Calculated properties

Within r²SCAN, AgCuPd4 (C2/m) is found to have a density ρ of 11.13 g/cm^3, a mean nearest-neighbour (NN) spacing of 2.704 Å, a unit cell dimension a of 8.699 Å, a lattice parameter b of 3.942 Å, a unit-cell parameter c of 5.488 Å and a lattice parameter β (conventional cell) of 108.8 °. Within PBEsol, Li2PdS2 (Cmc21) is found to have a density ρ of 3.880 g/cm^3, a mean nearest-neighbour (NN) spacing of 2.415 Å, a unit cell dimension a of 3.482 Å, a lattice parameter b of 8.921 Å, a unit-cell parameter c of 10.16 Å and a mean first-shell distance at the Li site of 2.732 Å.